Calculated properties

Calculations on the reaction PH2C(CH3)3(g) → PHC(CH3)3* + H* (dissociative adsorption) at the two atoms of one dimer (bare Si and bare Si) on clean Si(001)-2×1 (2.36 nm² cell) with r2SCAN+rVV10 yield an interatomic distance of the newly created P-Si bond in the reaction product of 2.26 Å and an interatomic distance of the newly created H-Si bond in the reaction product of 1.49 Å.